First-principles data

Calculations on the reaction O-H* + O-Mn(EtCp)* → (O)2Mn* + EtCpH (later ligand exchange; following O-H* + Mn(EtCp)2 → O-Mn(EtCp)* + EtCpH; the grafted Mn is bonded to one O and one OH of the surface) on amorphous SiO2 surface with an OH density of 4.1 nm⁻² (surface cell area 1.45 nm²) with transition-state theory on rev-vdW-DF2//r2SCAN+rVV10 (remark: r2SCAN+rVV10 missed its lab check on barriers; one patch of a glass that a learned potential made; the products lie above the transition state; the reference surface isn't in its lowest form) yield a decadic logarithm of the kinetic constant in 1/s from the starting configuration of the reaction path at 100 °C of 9.4, a decadic logarithm of the kinetic constant in 1/s from the starting configuration of the reaction path at 200 °C of 10.0, a decadic logarithm of the kinetic constant in 1/s from the starting configuration of the reaction path at 300 °C of 10.4 and a decadic logarithm of the kinetic constant in 1/s from the starting configuration of the reaction path at 400 °C of 10.6.